Calculations on SnZnCu₂SeTe₃ (Cm, no. 8) (biaxial ε_∥ = +1%, (001) plane) with DFT (PBEsol) yield a volume of 26.8 Å³/atom.